Calculated properties

ReAlGe in I4mm, No. 107
functional: r²SCAN
formation enthalpy: -0.26 eV atom⁻¹

Y3Ni3Zn in Cmcm, No. 63
functional: r²SCAN
formation enthalpy: -0.41 eV atom⁻¹

Pd6Au5In in Immm, No. 71
functional: r²SCAN
abs. cross section per particle volume (small sphere in water, 400–700 nm): 20 μm²/μm³
abs. cross section per particle volume (small sphere in water, 700–1350 nm): 5.0 μm²/μm³

La3Rh3Si2 in Pnma, No. 62
functional: r²SCAN
average Bader volume per La atom: 22.8 Å³
average Bader volume per Rh atom: 24.0 Å³
average Bader volume per Si atom: 16.8 Å³

Ga4AlSb5 in R3m
functional: r²SCAN + SOC
magnitude of the valence-band spin splitting: 0.00 meV
energy separation of the spin-split conduction bands: 2 meV
linear spin-splitting coefficient of the conduction band: 0.51 eV Å

Y2IrGe2 in P4/mbm, No. 127
functional: r²SCAN
lightness in the CIE L*a*b* color space: 72
colour parameter a*: -1
color parameter b*: -2
chroma (C*_ab): 2

Cs2VCl3F in Immm, No. 71
functional: r²SCAN+U+rVV10
volume per atom: 27.3 Å^3/atom

KSbOSe in Cc, No. 9
functional: r²SCAN
r²SCAN bandgap excluding SOC: 1.94 eV

YScB4 in Immm, No. 71
functional: r²SCAN
V_zz at the Y nucleus: 1.89 ×10²¹ V/m²
EFG asymmetry parameter η at the Y site: 0.43
V_zz at the Sc nucleus: 1.24 ×10²¹ V/m²
EFG asymmetry parameter η at the Sc site: 0.83
magnitude of C_Q(Sc): 6.58 MHz
Sc NQR frequency ν_NQR (highest line): 1.31 MHz

SrMnS2 in P21/c, No. 14
functional: r²SCAN
band gap pressure coefficient: -74.1 meV/GPa
calculated dE_g/d ln V: 3.79 eV
calculated rate of change of the minimum vertical gap with the natural logarithm of volume: 3.79 eV
d(log moment)/d(log volume): 0.20
hydrostatic bulk modulus: 51.1 GPa

KNa2FeH6 in P-1
functional: HSE06
calculated E_g (direct): 3.49 eV

Ba2Mg2GeSi in P4mm, No. 99
functional: r²SCAN
optical reflectivity R at 450 nm: 47 %
optical reflectivity R at 550 nm: 50 %
optical reflectivity R at 633 nm: 50 %
optical reflectivity R at 650 nm: 50 %

SrSnOSe in Pnma, No. 62
functional: r²SCAN+rVV10
electron effective mass: 0.64 m0

C18H5F5 in P-1
functional: r²SCAN+rVV10
hole mass along an axis tilted 15° from [1−10]: 13 m0
hole mass along an axis tilted 27° from [110]: 29 m0

Ba2AgZrTe5 in Cmc21, No. 36
functional: r²SCAN+rVV10
formation enthalpy: -1.25 eV atom⁻¹

MnMoN2 in P63/mmc, No. 194
functional: r²SCAN
magnetic moment: 0.00 μ_B/atom